Simulation summary

TiCoCuIn (F-43m) by r2SCAN → calculated VBM–CBM gap 0.00 eV